## LaPb2TlBr8 in P2/m
r²SCAN + SOC results
valence-band spin splitting Δv: 0.00 meV
valence-band spin-splitting coefficient α: 0.00 eV Å
CB spin splitting: 0.00 meV
conduction-band spin-splitting constant α: 0.00 eV Å